DFT results

[DFT (PBEsol)] Rb2AuF [R-3m]: elastic constant C13 = 14.90 GPa, elastic constant C33 = 34.62 GPa, elastic constant C44 = 13.42 GPa, Poisson's ratio (Hill average) = 0.313, longitudinal speed of sound in a polycrystal = 2.262 km/s, transverse speed of sound in a polycrystal = 1.179 km/s
[DFT (PBEsol)] rhombohedral MgCd4Se3Te2 [R3m, rhombohedral]: elastic constant C13 = 31.31 GPa, elastic constant C33 = 71.82 GPa, elastic constant C44 = 12.20 GPa, Poisson's ratio (Hill average) = 0.356, longitudinal speed of sound in a polycrystal = 3.486 km/s, transverse speed of sound in a polycrystal = 1.648 km/s
[DFT (PBEsol)] hexagonal LuTlSSe [P-6m2, hexagonal]: elastic constant C13 = 31.79 GPa, elastic constant C33 = 94.28 GPa, elastic constant C44 = 27.51 GPa, Poisson's ratio (Hill average) = 0.263, longitudinal speed of sound in a polycrystal = 3.282 km/s, transverse speed of sound in a polycrystal = 1.861 km/s
[HSE06 hybrid DFT] tetragonal Mg2ScGe [P4/mmm, tetragonal]: elastic constant C13 = 27.95 GPa, elastic constant C33 = 115.2 GPa, elastic constant C44 = 58.53 GPa, Poisson's ratio (Hill average) = 0.182, longitudinal speed of sound in a polycrystal = 6.135 km/s, transverse speed of sound in a polycrystal = 3.826 km/s
[DFT (PBEsol)] tetragonal LiRb2TeF [P4/mmm, tetragonal]: elastic constant C13 = 19.23 GPa, elastic constant C33 = 29.42 GPa, elastic constant C44 = 22.25 GPa, Poisson's ratio (Hill average) = 0.309, longitudinal speed of sound in a polycrystal = 3.107 km/s, transverse speed of sound in a polycrystal = 1.632 km/s
[DFT (PBEsol)] tetragonal Ba2SbH [P4/nmm, tetragonal]: elastic constant C13 = 13.84 GPa, elastic constant C33 = 82.20 GPa, elastic constant C44 = 15.64 GPa, Poisson's ratio (Hill average) = 0.234, longitudinal speed of sound in a polycrystal = 3.401 km/s, transverse speed of sound in a polycrystal = 2.003 km/s
[vdW-DF3-opt2] trigonal CaMg5P4 [P-3m1, trigonal]: elastic constant C13 = 30.17 GPa, elastic constant C33 = 102.1 GPa, elastic constant C44 = 37.13 GPa, Poisson's ratio (Hill average) = 0.259, longitudinal speed of sound in a polycrystal = 6.796 km/s, transverse speed of sound in a polycrystal = 3.874 km/s
[r2SCAN meta-GGA] BaMn2SbAs [I4mm] (remark: not the ground state; doubtful: it relaxed to a cell whose proportions differ from the given one's by over 8%): elastic constant C13 = 27.36 GPa, elastic constant C33 = 50.39 GPa, elastic constant C44 = 19.08 GPa, largest spin moment on one atom = 4.313 μB, Poisson's ratio (Hill average) = 0.269, longitudinal speed of sound in a polycrystal = 3.473 km/s
[DFT (PBEsol)] tetragonal Mg5O2Te3 [I-4m2, tetragonal]: elastic constant C13 = 34.47 GPa, elastic constant C33 = 103.0 GPa, elastic constant C44 = 1.89 GPa, Poisson's ratio (Hill average) = 0.407
[DFT (PBEsol)] tetragonal V2In [I4/mmm, tetragonal]: elastic constant C13 = 94.41 GPa, elastic constant C33 = 219.1 GPa, elastic constant C44 = 111.5 GPa, Drude plasma energy (mean over directions) = 4.065 eV, Drude plasma energy (in the basal plane) = 4.756 eV, Drude plasma energy (along c) = 2.078 eV
[HISS] rhombohedral BaAl2PbO6 [R-3, rhombohedral]: elastic constant C13 = 39.34 GPa, elastic constant C33 = 191.3 GPa, elastic constant C44 = 25.79 GPa, Poisson's ratio (Hill average) = 0.298, longitudinal speed of sound in a polycrystal = 5.765 km/s, transverse speed of sound in a polycrystal = 3.092 km/s
[DFT (PBEsol)] hexagonal Ca4N2ClI [P-6m2, hexagonal]: elastic constant C13 = 25.77 GPa, elastic constant C33 = 108.0 GPa, elastic constant C44 = 30.00 GPa, Poisson's ratio (Hill average) = 0.236, longitudinal speed of sound in a polycrystal = 5.549 km/s, transverse speed of sound in a polycrystal = 3.261 km/s
[DFT (PBEsol)] trigonal Cd3Mg5S6Se2 [P3m1, trigonal]: elastic constant C13 = 39.53 GPa, elastic constant C33 = 87.21 GPa, elastic constant C44 = 15.03 GPa, Poisson's ratio (Hill average) = 0.361, longitudinal speed of sound in a polycrystal = 4.762 km/s, transverse speed of sound in a polycrystal = 2.218 km/s
[HSE06 hybrid DFT] CaAuAs [P-6m2]: elastic constant C13 = 21.92 GPa, elastic constant C33 = 91.75 GPa, elastic constant C44 = 17.92 GPa, Poisson's ratio (Hill average) = 0.320, longitudinal speed of sound in a polycrystal = 3.664 km/s, transverse speed of sound in a polycrystal = 1.887 km/s
[DFT (PBEsol)] Rb4CdP2 [R-3m]: elastic constant C13 = 7.57 GPa, elastic constant C33 = 36.84 GPa, elastic constant C44 = 5.04 GPa, Poisson's ratio (Hill average) = 0.297, longitudinal speed of sound in a polycrystal = 2.855 km/s, transverse speed of sound in a polycrystal = 1.534 km/s
[DFT-LDA] NbGe2 [I4/mmm]: elastic constant C13 = 85.92 GPa, elastic constant C33 = 350.7 GPa, elastic constant C44 = 162.9 GPa, Poisson's ratio (Hill average) = 0.189, longitudinal speed of sound in a polycrystal = 6.307 km/s, transverse speed of sound in a polycrystal = 3.908 km/s
[DFT (PBEsol)] tetragonal PbMg4SeTe4 [I4/mmm, tetragonal]: elastic constant C13 = 22.93 GPa, elastic constant C33 = 104.4 GPa, elastic constant C44 = 25.31 GPa, Poisson's ratio (Hill average) = 0.245, longitudinal speed of sound in a polycrystal = 4.029 km/s, transverse speed of sound in a polycrystal = 2.340 km/s
[DFT-LDA] trigonal KCdTlCl6 [P312, trigonal] (remark: doubtful: it relaxed to a cell whose proportions differ from the given one's by over 8%): elastic constant C13 = 15.44 GPa, elastic constant C33 = 20.06 GPa, elastic constant C44 = 7.91 GPa, Poisson's ratio (Hill average) = 0.362, longitudinal speed of sound in a polycrystal = 2.854 km/s, transverse speed of sound in a polycrystal = 1.327 km/s
[r2SCAN meta-GGA] Sc4AlN5 [I4/m]: elastic constant C13 = 121.0 GPa, elastic constant C33 = 400.0 GPa, elastic constant C44 = 184.8 GPa, Poisson's ratio (Hill average) = 0.200, longitudinal speed of sound in a polycrystal = 10.17 km/s, transverse speed of sound in a polycrystal = 6.227 km/s
[DFT (PBEsol)] tetragonal NaAg4Cl5 [I4/mmm, tetragonal]: elastic constant C13 = 38.42 GPa, elastic constant C33 = 74.20 GPa, elastic constant C44 = 6.22 GPa, Poisson's ratio (Hill average) = 0.409, longitudinal speed of sound in a polycrystal = 3.468 km/s, transverse speed of sound in a polycrystal = 1.362 km/s
[HSEsol] trigonal AuCuCoSn [P3m1, trigonal]: elastic constant C13 = 84.26 GPa, elastic constant C33 = 181.0 GPa, elastic constant C44 = 39.51 GPa, Poisson's ratio (Hill average) = 0.409, longitudinal speed of sound in a polycrystal = 3.622 km/s, transverse speed of sound in a polycrystal = 1.418 km/s
[BEEF-vdW] trigonal CaBiAsO6 [P312, trigonal]: elastic constant C13 = 41.95 GPa, elastic constant C33 = 107.1 GPa, elastic constant C44 = 36.49 GPa, Poisson's ratio (Hill average) = 0.283, longitudinal speed of sound in a polycrystal = 5.205 km/s, transverse speed of sound in a polycrystal = 2.861 km/s
[DFT (PBEsol)] tetragonal HfPtPdAg [I-4m2, tetragonal]: elastic constant C13 = 163.6 GPa, elastic constant C33 = 291.8 GPa, elastic constant C44 = 104.6 GPa, Poisson's ratio (Hill average) = 0.320, longitudinal speed of sound in a polycrystal = 4.484 km/s, transverse speed of sound in a polycrystal = 2.306 km/s
[DFT (PBEsol)] rhombohedral RbIrSe2 [R-3m, rhombohedral]: elastic constant C13 = 37.25 GPa, elastic constant C33 = 70.91 GPa, elastic constant C44 = 31.41 GPa, Poisson's ratio (Hill average) = 0.265, longitudinal speed of sound in a polycrystal = 3.756 km/s, transverse speed of sound in a polycrystal = 2.123 km/s
[DFT (PBEsol)] tetragonal Rb2CdGeS4 [I-4, tetragonal]: elastic constant C13 = 19.79 GPa, elastic constant C33 = 25.45 GPa, elastic constant C44 = 11.42 GPa, Poisson's ratio (Hill average) = 0.373, longitudinal speed of sound in a polycrystal = 3.232 km/s, transverse speed of sound in a polycrystal = 1.455 km/s
[DFT (PBEsol)] Na2ZnSnCl6 [R3]: elastic constant C13 = 24.08 GPa, elastic constant C33 = 41.21 GPa, elastic constant C44 = 10.72 GPa, Poisson's ratio (Hill average) = 0.364, longitudinal speed of sound in a polycrystal = 3.785 km/s, transverse speed of sound in a polycrystal = 1.752 km/s
[HSE06 hybrid DFT] rhombohedral SrMgZn2 [R-3m, rhombohedral]: elastic constant C13 = 14.07 GPa, elastic constant C33 = 48.39 GPa, elastic constant C44 = 10.56 GPa, Poisson's ratio (Hill average) = 0.279, longitudinal speed of sound in a polycrystal = 3.809 km/s, transverse speed of sound in a polycrystal = 2.109 km/s
[DFT-LDA] CsCdBiBr6 [P312]: elastic constant C13 = 12.64 GPa, elastic constant C33 = 8.93 GPa, elastic constant C44 = 6.90 GPa, Poisson's ratio (Hill average) = 0.359, longitudinal speed of sound in a polycrystal = 1.889 km/s, transverse speed of sound in a polycrystal = 0.885 km/s
[DFT (PBEsol)] trigonal Be3CdZn2Se6 [P3m1, trigonal]: elastic constant C13 = 38.23 GPa, elastic constant C33 = 152.7 GPa, elastic constant C44 = 24.88 GPa, Poisson's ratio (Hill average) = 0.298, longitudinal speed of sound in a polycrystal = 4.630 km/s, transverse speed of sound in a polycrystal = 2.485 km/s
[vdW-DF-C09] CsNaHgS2 [I-4m2]: elastic constant C13 = 16.86 GPa, elastic constant C33 = 37.59 GPa, elastic constant C44 = 15.17 GPa, Poisson's ratio (Hill average) = 0.248, longitudinal speed of sound in a polycrystal = 3.114 km/s, transverse speed of sound in a polycrystal = 1.802 km/s
[DFT-LDA] trigonal CsCaLaI6 [P312, trigonal] (remark: doubtful: it relaxed to a cell whose proportions differ from the given one's by over 8%): elastic constant C13 = 9.00 GPa, elastic constant C33 = 16.04 GPa, elastic constant C44 = 3.58 GPa, Poisson's ratio (Hill average) = 0.386, longitudinal speed of sound in a polycrystal = 2.089 km/s, transverse speed of sound in a polycrystal = 0.902 km/s
[DFT (PBEsol)] trigonal TlCaRhI6 [P312, trigonal]: elastic constant C13 = 11.50 GPa, elastic constant C33 = 17.08 GPa, elastic constant C44 = 7.43 GPa, Poisson's ratio (Hill average) = 0.357, longitudinal speed of sound in a polycrystal = 2.074 km/s, transverse speed of sound in a polycrystal = 0.978 km/s